DFT results

[an NMR calculation (GIPAW in PBEsol)] dolomite CaMg(CO3)2 (R-3), element: C: largest span of ¹³C's shielding = 70.4 ppm